We ran r2SCAN+rVV10 on a hexagonal C (0001)/MgCN2 (01-12) stack and found that its shortest distance across is 3.10 Å and its interface dipole is -0.178 eV.

We ran r2SCAN+rVV10 on a stack of two ThTe3 monolayers (remark: this method failed a lab check: work of separation) and found that its work of separation is 0.290 J/m².

When the AlAs/ZnSe heterojunction, strained to GaAs (110) is calculated with HSE06 + SOC (remark: this method failed a lab check: barrier for electrons), the electron barrier from the first layer into the second is -0.180 eV.

When an Y2C (0001)/PtSe2 (0001) stack is calculated with r2SCAN+rVV10, the work of separation is 2.88 J/m², the shortest distance across is 2.92 Å and the contact potential is -1.07 eV.

We ran r2SCAN+rVV10 on WTe2 on WSTe and found that its binding energy is 17.8 meV/Å², its spacing is 3.94 Å and its interface dipole is 0.0457 eV.

When an InGaO3 (0001)/rhombohedral CuAlO2 (11-20) stack, lattice match 2 is calculated with r2SCAN+rVV10, the work of separation is 1.39 J/m², the shortest distance across is 1.75 Å and the interface dipole is 0.344 eV.

When a PtAs2 (100)/InGaO3 (11-20) stack is calculated with r2SCAN+rVV10, the work of separation is 1.28 J/m², the shortest distance across is 1.79 Å and the interface dipole is 1.23 eV.

We ran r2SCAN+rVV10 on an InS (010)/KYS2 (10-14) stack and found that its work of separation is 0.864 J/m², its shortest distance across is 2.61 Å and its interface dipole is 2.26 eV.